Formula & Symmetry & Case & Method & Remark & Result & experiment \\
\hline
FeNi & C2/m, No. 12 & (001) biaxial strain, ε = +0.75% & SevenNet-l3i5 (machine-learned potential) & - & energy relative to the unstrained cell 0.522 meV/atom; mean in-plane stress, positive in tension 0.992 GPa & - \\
C3GeSi3Sn & P3m1, No. 156 & external pressure of 1.5 GPa & DFT (LDA) & - & density of states within about 0.2 eV of the Fermi level 0.224 states/eV per atom & - \\
BiFe2O6Ti & R3, No. 146 & uniaxial [1-100] strain of +2.4%, laterally clamped & DFT-PBEsol & not the ground state & density of states within about 0.2 eV of the Fermi level 0.578 states/eV per atom; spin polarisation near the Fermi level -99.92 %; largest spin moment on one atom 3.489 μB; energy relative to the unstrained cell 5.162 meV/atom; uniaxial stress, positive in tension 5.898 GPa & - \\
FeCoB & Ima2 & -3% biaxial strain in the (001) plane, other dimensions held & PET-OMat-S (machine-learned potential) & - & energy relative to the unstrained cell 27.56 meV/atom; mean in-plane stress, positive in tension -17.31 GPa & - \\
GeSi5N8 & I-4 & +1% biaxial strain in the (001) plane & HSE06@PBE & - & calculated band gap 5.08 eV & - \\
CoCu & R-3m, No. 166 & - & WC & - & volume 11.0 Å³/atom & - \\
ordered Ba0.5Sr0.5TiO3 & Imm2, No. 44 & - & DFT-PBEsol & - & mean electron effective mass 0.62 m_e & - \\
Mg7V & Fm-3m & - & DFT-PBE & not the ground state & volume 21.6 Å³/atom & - \\
Fe11VY & Imm2, No. 44 & - & DFT-PBE & - & formation energy -0.06 eV/atom & - \\
γ-MoC & P-6m2 & at 12 GPa & DFT-PBE & - & lattice constant a 2.882 Å; lattice constant c 2.803 Å; density 8.888 g/cm³; mean distance to the nearest neighbour 2.176 Å; shortest distance from Mo to its first shell of neighbours 2.176 Å; longest distance from Mo to its first shell of neighbours 2.176 Å & MoC (WC type, P-6m2) at ambient pressure: density = 8.774 g/cm³ (298 K, theoretical, from lattice constants); MoC (γ, P-6m2) at ambient pressure: a = 2.898, c = 2.809 Å (x-ray diffraction) \\
BN5Sc2Y2 & R3m, No. 160 & - & PET-OMat-S (machine-learned potential) & - & volume 11.6 Å³/atom & - \\
SrCaHg4Bi4 & P2/m & on the lattice of SrCaCd4Bi4 & DFT-PBEsol & doubtful & density of states within about 0.2 eV of the Fermi level 0.151 states/eV per atom & - \\